| Formula | Symmetry | System | Method | Calculated band gap [eV] |
|---|---|---|---|---|
| hexagonal RhScGe | P-62m | +1.6% [11-20] uniaxial strain, lateral dimensions fixed | hybrid DFT (HSE06) | 0.00 |
| antiperovskite Sr3SnO | Pm-3m | +4.5% shear strain between [110] and [001] | hybrid DFT (HSE06) | 0.20 |
| tetragonal Al₅CuRh₄ | P4/mmm | - | HSEsol | 0.00 |
| rhombohedral FeBiO₃ | R3c | under +1.8% shear between [0001] and [11-20] | vdW-DF-cx | 0.88 |
| cubic ZnCuCoTi | F-43m | - | DFT (PBEsol) | 0.00 |
| orthorhombic YCa₃ | Cmmm | P = 8 GPa | DFT (r2SCAN) | 0.00 |
| triclinic SnC₂N₂Se₂ | P-1 | - | GW (G0W0 from r2SCAN) | 3.47 |
| InGaAlSb3 | Cm | +1.5% uniaxial strain along [001] | hybrid DFT (HSE06) | 0.96 |